Simulation summary

La18Mn8AgSb36 in C2
functional: DFT-r2SCAN
average volume per atom: 29.5 Å³ per atom

CaLa2Rh4Ge3 in P-4m2
functional: DFT-r2SCAN
magnetic moment: 0.00 μB per atom

hexagonal Pd2Ge in P-62m, interstitial Si (Si_{i})
functional: DFT-r2SCAN
remark: with one Ge atom pushed out of its site
relaxation volume of one Si interstitial: 17.7 Å3

L11 NiCu in R-3m
functional: r2SCAN+rVV10
bulk elastic modulus: 202 GPa

pseudobrookite-type trititanium pentoxide
functional: DFT-r2SCAN
maximum local magnetic moment: 0.52 Bohr magnetons
saturation magnetic polarisation J_s: 0.25 T
spin polarization ratio at the Fermi energy (absolute value): 100 %
energy by which FM order is favored over the best competing order: 5 meV per magnetic atom

spinel cadmium indate
functional: r2SCAN+rVV10
magnetic moment: 0.00 μB per atom

AgSn2Se3 in C2/m, (11-2) surface
functional: r2SCAN+rVV10
surface energy: 0.45 J/m²

Ta4Nb2C5 in C2/m, interstitial Cl
functional: DFT-r2SCAN
binding energy of a single interstitial Cl atom: -2.55 eV
relaxation volume of one Cl interstitial: 15.0 Å3
M_tot(host cell + one Cl atom) − M_tot(host cell): 0.00 Bohr magnetons

LaNi2Si2 in I4/mmm, (103) slab
functional: DFT-r2SCAN
remark: on (103), with the saddle 0.39 eV below the gas
activation barrier E_a for dissociative adsorption of H2O(g) calculated with the r2SCAN functional: 0.00 eV

Sr3Sn2Se7 in P21/c, (10-2) slab
functional: r2SCAN+rVV10
remark: perhaps lowered by a distortion
surface energy: 0.47 J/m²

Mg2CdSe3 in Cc, interstitial O
functional: r2SCAN+rVV10, against HSE06's band edges
energy of the defect's acceptor level (E_VBM = 0): 1.68 eV
deepest defect transition level, from the nearer of the VBM and CBM: 1.20 eV

Ac6IrO12 in R-3, temperature: 300
functional: Boltzmann equation in r2SCAN
remark: without scattering by spins
Tr(κ_L)/3 at 300 K from DFT (r2SCAN) and the Boltzmann transport equation: 3.39 W m⁻¹ K⁻¹
worst-direction phonon thermal conductivity k_ph at 300 K (Boltzmann transport, r2SCAN): 3.21 W m⁻¹ K⁻¹
ratio of κ_L in the most conductive direction to that in the least conductive at 300 K (Boltzmann transport, r²SCAN): 1.17

Cu2HfSe3 in Cc
functional: DFT-r2SCAN
average volume per atom: 22.9 Å³ per atom

AgCu3Al4Te8 in P1
functional: an optimally tuned hybrid (PBE-based)
optimally tuned α_SR: 34.8 %
spread Ω of the Wannier function used in the optimal tuning: 3.04 Å²

strontium dialuminate in C2/c, element: O
functional: r2SCAN, initial state alone
site-averaged O 1s BE (initial-state approximation): 526.34 eV
span of 1s core-level energies over all oxygen sites without final-state effects: 0.99 eV

HfReMn in Amm2
functional: DFT-r2SCAN
volumetric mass density: 14.27 g/cm3
decomposition energy ΔE_d (compound minus competing phases): 19 meV/atom
atomisation energy per atom: 6.05 eV atom⁻¹
D(E_F): 0.58 per eV per atom